Calculated properties

Compound  Functional  TS bond distance of the cleaving H–H bond [Å]  Forming H-Br bond distance at the TS [Å]  Magnitude of the TS imaginary frequency with the slab atoms held fixed [1/cm]  net Bader charge of the adsorbate at the transition state [e]  ΔZPE‡ (forward) [eV]
reaction H2* + Br* → HBr* + H* on Mo/Si-terminated tetragonal MoSi2(110)  rev-vdW-DF2  1.99  1.48  32  -0.36  -0.08